- Mg$_3$AgAl$_3$Ge$_2$ (P-62m, No. 189): revTPSS near-Fermi-level density of states (DOS, window half-width ≈ 0.2 eV) 0.307 states/eV per atom
- NiAs-type AlAs (P6$_3$/mmc, No. 194), -2.4% (0001) biaxial strain: DFT-HSE06 near-Fermi-level density of states (DOS, window half-width ≈ 0.2 eV) 0.168 states/eV per atom, ⟨v$_F$⟩ 6.652 10⁵ m/s, ⟨σ$_∥$⟩ (tension positive) -4.684 GPa